Computed values

RPBE ΔSCF on r2SCAN+rVV10 geometries run on clean C54-TiSi₂(001) slab, surface Ti atom (bonded to 8 Si, and to N of the adsorbate; level with the adsorbate-free surface's top heavy atom) beside intact adsorbed pyridine, at a coverage of 0.64/nm² (remark: its lab check passed, but had no case like this; the thin slab distorts; the surface is metastable, as it has a lower form; its calibration, in a metal, may not carry over) finished: titanium 2p3/2 electron binding energy below the Fermi level after calibration against a single experimental peak = 453.94 eV
r2SCAN ΔSCF on r2SCAN+rVV10 geometries run on bare TiN(100) surface, surface Ti atom (bonded to 6 N; 2.2 Å below the surface's top heavy atom; one of 13 alike) (remark: its lab check passed, but had no case like this; its calibration, in a metal, may not carry over) finished: titanium 2p3/2 electron binding energy below the Fermi level after calibration against a single experimental peak = 454.55 eV